According to r2SCAN, an O atom (bonded to 2 In, 1 Ga and 1 Zn; 2.65 Å from the defect) at an O vacancy with one H 2.5 Å away (charge -1; as H on metal; the missing O was bonded to 2 In and 2 Zn; the metals nearest to the vacant site are In at 1.7 Å, Zn at 1.8 Å, In at 2.1 Å, Zn at 2.3 Å and Ga at 3.4 Å) in low-density amorphous structure of InGaZnO₄ at 5.24 grams per cubic centimetre (remark: such values missed their lab check; a learned potential made the glass; it may ionize in a larger cell; metals trap two of the electrons, and in HSE06 such forms are almost never as stable as charge +1; the sign means little, as η is near 1) has a ¹⁷O quadrupolar coupling constant C_Q of -2.03 MHz and a quadrupole asymmetry parameter η of 0.92.
At the HSE06 on r2SCAN geometries level, an O atom (bonded to 1 In, 1 Ga and 2 Zn; 3.32 Å from the defect) at an O vacancy holding one H (charge -1; as H on metal; the missing O was bonded to 2 Ga; nearest metals Ga at 1.9 Å, Ga at 2.3 Å, Zn at 2.6 Å, Ga at 2.9 Å and Zn at 3.0 Å) in amorphous In-Ga-Zn oxide (In:Ga:Zn = 1:4:1) (remark: such values missed their lab check; a learned potential made the glass; metals trap two of the electrons, and in HSE06 such forms are almost never as stable as charge +1; the sign means little, as η is near 1) shows a ¹⁷O quadrupolar coupling constant C_Q of -2.30 MHz.
At the r2SCAN level, an O atom (bonded to 1 In and 3 Zn; 3.69 Å from the defect) at an O vacancy (charge 0; the missing O was bonded to 2 In and 2 Zn; nearest metals Zn at 1.8 Å, In at 2.2 Å, In at 2.2 Å, Zn at 2.4 Å and Zn at 3.1 Å) in non-crystalline In-Zn oxide of metal composition In:Zn = 1:3 (remark: such values missed their lab check; a learned potential made the glass; it may ionize in a larger cell) shows a ¹⁷O quadrupolar coupling constant C_Q of -2.60 MHz and a quadrupole asymmetry parameter η of 0.67.
According to LAK on r2SCAN geometries, an O atom (bonded to 1 In and 2 Ga; 2.60 Å from the defect) at an O vacancy (charge +2; the missing O was bonded to 1 In and 2 Ga; nearest metals Ga at 1.8 Å, Ga at 2.3 Å, In at 2.5 Å, In at 3.1 Å and In at 3.4 Å) in non-crystalline In-Ga oxide of metal composition In:Ga = 1:1 (remark: such values missed their lab check; a learned potential made the glass) has a ¹⁷O quadrupolar coupling constant C_Q of 4.96 MHz.
According to r2SCAN, an O atom (bonded to 4 Zn; 3.41 Å from the defect) at an O vacancy (charge 0; the missing O was bonded to 1 In and 2 Zn; nearest metals Zn at 1.6 Å, Zn at 1.7 Å, In at 1.8 Å, Zn at 2.8 Å and In at 3.0 Å) in a-InGaZnO (In:Ga:Zn = 1:1:4) (remark: such values missed their lab check; a learned potential made the glass) has a ¹⁷O quadrupolar coupling constant C_Q of 1.84 MHz and a quadrupole asymmetry parameter η of 0.30.
At the LAK on r2SCAN geometries level, an O atom (bonded to 3 Ga; 3.25 Å from the defect) at an O vacancy (charge +2; the missing O was bonded to 3 Ga; nearest metals Ga at 2.2 Å, Ga at 2.6 Å, Ga at 2.6 Å, Ga at 3.1 Å and Ga at 3.2 Å) in non-crystalline In-Ga oxide of metal composition In:Ga = 1:2 (remark: such values missed their lab check; a learned potential made the glass; includes a lasting rearrangement of the glass) shows a ¹⁷O quadrupolar coupling constant C_Q of 5.00 MHz.
At the HSE06 on r2SCAN geometries level, an O atom (bonded to 4 Zn; 2.80 Å from the defect) at an O vacancy (charge 0; the missing O was bonded to 1 In and 2 Zn; nearest metals Zn at 1.2 Å, In at 1.8 Å, Zn at 2.5 Å, Zn at 3.3 Å and Zn at 3.3 Å) in a-InGaZnO (In:Ga:Zn = 2:1:3) (remark: such values missed their lab check; a learned potential made the glass) shows a ¹⁷O quadrupolar coupling constant C_Q of 1.47 MHz.
At the r2SCAN level, an O atom (bonded to 4 In; 3.84 Å from the defect) at an O vacancy (charge +2; the missing O was bonded to 4 In; nearest metals In at 2.3 Å, In at 2.7 Å, In at 2.7 Å, In at 2.9 Å and In at 3.5 Å) in non-crystalline In-Zn oxide of metal composition In:Zn = 5:1 (remark: such values missed their lab check; a learned potential made the glass; includes a lasting rearrangement of the glass) shows a ¹⁷O quadrupolar coupling constant C_Q of 0.66 MHz and a quadrupole asymmetry parameter η of 0.40.